Computed values

PET-OMAD-S (machine-learned potential) gives Ti$_{2}$HfGeO$_{8}$ [Cmmm] a mean atomic volume of 10.6 Å³/atom.
HSE06 hybrid DFT predicts that AuMo$_{2}$C [P6$_{3}$/mmc] has a mean atomic volume of 13.8 Å³/atom.
optPBE-vdW predicts that KH$_{4}$WNS$_{4}$ [I-4] has a VRH shear modulus G of 3.44 GPa, a VRH Young's modulus of 9.49 GPa, a c$_{11}$ of 16.30 GPa, a c$_{12}$ of 10.65 GPa and a c$_{13}$ of 9.44 GPa.
HSE06 hybrid DFT gives YGeS [P4/nmm] a mean atomic volume of 20.8 Å³/atom.